HSE12s predicts that Rh3Ti5 in P63/mcm has a DOS near EF (about ±0.4 eV) of 0.914 states/eV per atom.

HSE06 predicts that the (0001) surface of Al2Pd3Zn2 in R-3m (20.4 Å thin film) has a DOS near EF (about ±0.2 eV) of 0.236 states/eV per atom.

GAM predicts that a neutral Y vacancy in BPd6Y2 in P4/mmm (36-atom cell, chemical potentials of the pure elements) (remark: doubtful: it includes the strain energy of another functional's geometry) has an energy of formation of 2.5 eV.

HSE06 predicts that C2OSc8 in C2/m has a DOS near EF (about ±0.4 eV) of 0.776 states/eV per atom.

r²SCAN predicts that Hg3SeTe2 in Imm2 has a formation energy per atom of -0.2 eV atom⁻¹.

N12 predicts that Si on the In site (site 2 of 6) in In2NP in P3m1 (1 of 18 replaced) (remark: doubtful: it includes the strain energy of another functional's geometry) has a substitution energy of -1.5 eV.

PBEsol predicts that the (11-20) surface of Ni3PtSc4 in R-3m (6.7 Å thin film) has a surface formation energy of 1.5 J m-2.

PET-OMat-S (machine-learned potential) gives the (110) surface of PPd8Si2 in C2/m (3.9 Å thin film) a surface formation energy of 1.3 J m-2.